W-Mo-Pt-Al compound WMoPtAl9 (No. 149), neutral W on the Al site (site 2 of 4), 36-atom cell, from the pure elements
functional: HSE
remark: doubtful: it includes the strain energy of another functional's geometry
formation enthalpy: 1.22 eV

Sc-Ti-Ga compound ScTi2Ga4 (No. 139), neutral Sc on the Ga site, 28-atom cell, from the pure elements
functional: r²SCAN
formation enthalpy: 1.48 eV